Computed values

PdRb2O2 in Immm
functional: G0W0 with the Bethe-Salpeter equation (from r²SCAN)
G0W0-BSE energy of the first direct exciton: 2.05 eV
calculated excitonic binding energy entering the optical bandgap: 1.50 eV

Ga2MgGeN4 in Pmn21
functional: G0W0 with the Wannier-Mott model (from r²SCAN)
G0W0-BSE energy of the first direct exciton: 3.91 eV

ordered Ga0.5Al0.5Sb in R3m
functional: G0W0 with the Wannier-Mott model (from r²SCAN)
G0W0-BSE energy of the first direct exciton: 1.09 eV

tialite (TiAl2O5)
functional: G0W0 with the Bethe-Salpeter equation (from r²SCAN)
G0W0-BSE energy of the first direct exciton: 4.82 eV
calculated excitonic binding energy entering the optical bandgap: 1.25 eV

NaMgSb in P4/nmm
functional: G0W0 with the Wannier-Mott model (from r²SCAN)
G0W0-BSE energy of the first direct exciton: 2.19 eV

Al4CO4 in Cmc21
functional: G0W0 with the Bethe-Salpeter equation (from r²SCAN)
G0W0-BSE energy of the first direct exciton: 5.84 eV
calculated excitonic binding energy entering the optical bandgap: 0.58 eV

Ta4SrO11 in P6322
functional: G0W0 with the Bethe-Salpeter equation (from r²SCAN)
G0W0-BSE energy of the first direct exciton: 4.98 eV
calculated excitonic binding energy entering the optical bandgap: 0.61 eV